Computed values

clean TiN(100) surface after addition of 1.4 O/nm², recoil ejection of O from the surface, outermost O atom with 1 O-Ti bond to the surface, recoil along the outward surface normal, 0.71 nm² cell, 0 K; r2SCAN molecular dynamics (remark: not checked against measurements); estimated outward kinetic energy Ek retained by the oxygen atom after ejection by a recoil of 8.496 eV: 0.46 eV; estimated outward kinetic energy Ek retained by the oxygen atom after ejection by a recoil of 10.98 eV: 3.22 eV
bare α-quartz SiO2(0001), closed by siloxane bridges, recoil ejection of O from the surface, outermost surface O, 2-fold coordinated to Si, kicked straight out along the normal, lateral cell area 1.44 nm², 0 K; r2SCAN molecular dynamics (remark: not checked against measurements); estimated outward kinetic energy Ek retained by the oxygen atom after ejection by a recoil of 10.5 eV: 0.07 eV; estimated outward kinetic energy Ek retained by the oxygen atom after ejection by a recoil of 12.94 eV: 3.10 eV
monoclinic-phase HfO₂(1̄11) without adsorbates, recoil ejection of O from the surface, outermost surface O, 2-fold coordinated to Hf, kicked straight out along the normal, lateral cell area 1.31 nm², 0 K; r2SCAN molecular dynamics (remark: not checked against measurements); estimated outward kinetic energy Ek retained by the oxygen atom after ejection by a recoil of 10.97 eV: 0.33 eV; estimated outward kinetic energy Ek retained by the oxygen atom after ejection by a recoil of 14.09 eV: 3.71 eV